Calculated properties

Crystal	Space group	System	Theory	Remark	Mean tensile surface stress (τ11 + τ22)/2 [N/m]
Ca5Al2Bi6	Pbam	(100) surface, ending in Bi over Ca (out of CaBi2), Al, Ca, Bi, Ca, Bi, 2 Bi (out of CaBi2) and Ca	r2SCAN+rVV10	-	0.4
ordered HgTe0.75Se0.25 (110) surface	Pmn21	top layer HgSe, then HgTe	r2SCAN+rVV10	-	0.2
TiRhPtIn (001) surface	I-4m2	top layer half a layer of RhPt, then TiIn	DFT (r2SCAN)	-	0.9
CaIr2Si2 (103) surface	I4/mmm	top layer Ir, then Si	DFT (r2SCAN)	-	-0.3
gallium monoxide (GaO)	Imm2	(110)-oriented surface, top layer O, then Ga	DFT (r2SCAN)	-	-0.3
Mg2Cu3Si (10-10) surface	P63/mmc	top layer Mg2Cu, then 2 Cu	DFT (r2SCAN)	-	1.5
TmCuGe (10-10) surface	P63/mmc	top layer half a layer of Tm, then CuGe	DFT (r2SCAN)	-	-0.4
RbAu5 (10-10) surface	P6/mmm	top layer half a layer of RbAu, then Au	DFT (r2SCAN)	-	0.8
SrAuAl2 (010) surface	Cmcm	top layer Sr, then 2 Al	DFT (r2SCAN)	-	0.3
NbNi3 (010) surface	Pmmn	top layer half a layer of Ni, then NbNi	DFT (r2SCAN)	-	2.3
silicon hexaboride (SiB6)	R-3m	(10-11)-oriented surface, top layer Si, then B	DFT (r2SCAN)	-	3.1
covellite copper(II) sulfide (10-10) surface	-	top layer Cu (out of Cu3S), then Cu2S (out of Cu3S) and 4 S	DFT (r2SCAN)	-	0.2
CaMg5Se6 (131) surface	C2/m	top layer CaMg5Se5, then Se	DFT (r2SCAN)	-	1.4
C9H9ClCuN5	P-1	(011) surface, ending in H over H and CH	r2SCAN+rVV10	-	0.1
PtPb	P63/mmc	(0001) surface, ending in half a plane of Pt over Pb	DFT (r2SCAN)	-	1.6
hcp Gd	P63/mmc	(0001) surface, ending in Gd over Gd	DFT (r2SCAN)	-	0.2
La2RhN3 (001) surface	Immm	top layer N, then La	DFT (r2SCAN)	-	3.9
FeCrO3	R-3	(0001) surface, ending in Fe over 3 O	r2SCAN+U	-	-1.5
CuMg5O6	C2/m	(021) surface, ending in half a plane of O over half a plane of Cu, half a plane of O and Mg	DFT (r2SCAN)	-	1.1
LaScPt2Si2 (0001) surface	P-3m1	top layer half a layer of La, then PtSi	DFT (r2SCAN)	-	0.8
beta-CdP2	P43212	(101) surface, ending in CdP over P	DFT (r2SCAN)	-	0.8
Tl2Pb(SeO4)2 (10-11) surface	R-3m	top layer half a layer of Pb, then Tl	r2SCAN+rVV10	-	0.3
AgSnF5	C2/c	(100) surface, ending in F over F and AgSnF	DFT (r2SCAN)	-	0.2
NdSF	P4/nmm	(100) surface, ending in NdSF over NdSF	DFT (r2SCAN)	4f levels left out	0.5